Formula & Space group & System & Method & Remark & Result \\
\hline
Mg$_{3}$Cd$_{3}$S$_{4}$Se$_{2}$ & P4mm & - & PBEsol & without LO-TO splitting & highest zone-center phonon frequency 308 cm-1 \\
KAlSeS & C2 & - & PBE0 & - & computed band gap 4.66 eV \\
ordered MgSnP$_{1.5}$As$_{0.5}$ & C2 & (001) in-plane biaxial strain of +0.75% & r²SCAN & without LO-TO splitting & highest zone-center phonon frequency 353 cm-1 \\
SiGeO4 & Cc & - & PBEsol & without LO-TO splitting & highest zone-center phonon frequency 1083 cm-1 \\
Cd4BeS4Se & R3m & - & PBEsol & - & lowest optical phonon at the zone centre (negative if imaginary) 25.68 cm⁻¹ \\
Ga2Si2O7 & C2/m & - & PBEsol+D3 & - & computed smallest direct gap 3.580 eV \\
Ag$_{2}$PbI$_{4}$ & C2/m & - & PET-MAD-S 1.6 (machine-learned potential) & - & formation energy -0.61 eV/atom \\
AuAgSn & F$\bar{4}$3m & - & PBEsol & - & density of states within about 0.2 eV of the Fermi level 0.368 states/eV per atom; mean Fermi velocity 11.14 10⁵ m/s; shear modulus (Hill average) 7.06 GPa; Young's modulus (Hill average) 20.65 GPa; elastic constant C11 96.39 GPa; elastic constant C12 88.06 GPa \\
ScPt2Ga & P4/mmm & - & PET-OMAD-S (machine-learned potential) & - & lowest optical phonon at the zone centre (negative if imaginary) 81.75 cm⁻¹ \\
ordered CuGaS$_{0.5}$Te$_{1.5}$ & C2 & - & LDA & doubtful: it includes the strain energy of another functional's geometry & formation energy -0.31 eV/atom \\
AgAl$_{3}$P$_{2}$Se$_{2}$ & P$\bar{4}$m2 & - & PBEsol & - & formation energy -0.56 eV/atom \\
Pt5Au & Cmmm & - & PBEsol & - & formation energy 0.04 eV/atom \\
ordered Cd$_{0.25}$Zn$_{0.75}$S$_{0.75}$Se$_{0.25}$ & P3m1 & - & Stillinger-Weber (force field) & - & lowest optical phonon at the zone centre (negative if imaginary) 59.39 cm⁻¹ \\
ordered Mg$_{0.5}$Zn$_{0.5}$Se & P3m1 & - & PBEsol & - & volume 24.2 Å³/atom \\
MgAg$_{2}$SiS$_{4}$ & I$\bar{4}$2m & - & PBEsol & - & formation energy -0.65 eV/atom \\
MgHfIr$_{2}$ & Fm$\bar{3}$m & - & SevenNet-0 (machine-learned potential) & - & volume 16.4 Å³/atom \\